DFT results

Al4Co5Ge in P4/mmm, (0 0 1) slab; learned potential, on a structure that it relaxed and DFT didn't; machine-learning force field (MLFF) adsorption energy ΔE_ads of H at a geometry relaxed only with the MLFF -0.01 eV
Bi2FeTb6 in P-62m, (21-30) slab; DFT-r2SCAN; surface energy 0.92 J m-2